DFT results

Calculations on the V-Cr compound V5Cr (space group Cmmm, #65) with AM05 (remark: doubtful: it includes the strain energy of another functional's geometry) yield an E_f of -0.02 eV per atom. Calculations on Cu2Ni2InSb (space group Imm2) (1 + 1 superlattice) with PBEsol yield an E_f of 0.03 eV per atom. Calculations on the iridium silicide Ir2Si (space group Pnma, #62) with PBEsol yield an E_f of -0.49 eV per atom. With PBEsol, we obtain for Y2Ni2Cu2ZnCd (space group Pm) (1 + 1 superlattice) an E_f of -0.25 eV per atom. Calculations on ordered Cs0.5Rb0.5BrCl2 (space group R-3m, #166) (1:1 superlattice) with SevenNet-l3i5 (machine-learned potential) yield an E_f of -1.13 eV per atom. Calculations on platinum digermanide (space group Fm-3m, #225) with PET-OMAD-S (machine-learned potential) yield an E_f of -0.36 eV per atom. With r2SCAN, we obtain for Hf2O (space group P-3m1) an E_f of -1.92 eV per atom. With PBEsol+D3(BJ), we obtain for the rubidium silver gold carbide Rb2AgAuC4 (space group Pmmm, #47) (1:1 superlattice) (remark: doubtful: it includes the strain energy of another functional's geometry) an E_f of 0.49 eV per atom. Calculations on Mg2TiVIr2Zn2 (space group P-4m2, #115) (1:1 superlattice) with SG4 yield an E_f of -0.32 eV per atom. Calculations on the titanium vanadium nitride TiVN2 (space group R-3m, #166) (4:4 superlattice) with PBEsol yield an E_f of -1.57 eV per atom. Calculations on Sc2BiSb (space group P3m1) (2 + 2 superlattice) with vdW-DF-cx (remark: doubtful: it includes the strain energy of another functional's geometry) yield an E_f of -0.87 eV per atom. With PBEsol, we obtain for Ga2SSe2 (space group I4_1md, #109) an E_f of -0.57 eV per atom. Calculations on ordered Ba0.5Ca0.5S0.5Te0.5 (space group P2_1/m, #11) with PET-OMAD-S (machine-learned potential) yield an E_f of -1.88 eV per atom. Calculations on ordered HfI2.5Br0.5 (space group Amm2, #38) with LDA (remark: doubtful: it includes the strain energy of another functional's geometry) yield an E_f of -1.45 eV per atom. Calculations on Hf3Zr3Ge2N (space group P31m, #157) (1:1 superlattice) with PET-MAD-S 1.6 (machine-learned potential) yield an E_f of -0.56 eV per atom. Calculations on the indium gold antimonide InAu2Sb (space group Amm2, #38) with BEEF-vdW yield an E_f of -0.09 eV per atom. With PET-OMat-S (machine-learned potential), we obtain for Mo2CoCu (space group Pmm2) an E_f of 0.15 eV per atom. Calculations on Cu2CrSbTe4 (space group R-3m) (1 + 1 superlattice) with MACE-MPA-0 (machine-learned potential) yield an E_f of 0.05 eV per atom. With PET-OMat-S (machine-learned potential), we obtain for the Ir-Co compound IrCo4 (space group C2/m, #12) an E_f of 0.04 eV per atom. Calculations on Cu3Au-type Pd3Sn with LAK (remark: doubtful: it includes the strain energy of another functional's geometry) yield an E_f of -0.37 eV per atom. With r2SCAN, we obtain for CdHgOTe (space group P-4) (2 + 2 superlattice) an E_f of -0.48 eV per atom. In experiments on MoN (phase not stated), the formation enthalpy is -17 kcal/mol. With PET-MAD-S 1.6 (machine-learned potential), we obtain for WC-type molybdenum mononitride (space group P-6m2, #187) an E_f of -0.44 eV per atom. With OFR2, we obtain for the Ta-Nb-Mo compound TaNb2Mo3 (space group Cmmm, #65) (remark: doubtful: it includes the strain energy of another functional's geometry) an E_f of -0.15 eV per atom. With PBEsol, we obtain for the Sm-Sc-Pd compound SmSc2Pd3 (space group P4/mmm, #123) an E_f of -0.82 eV per atom.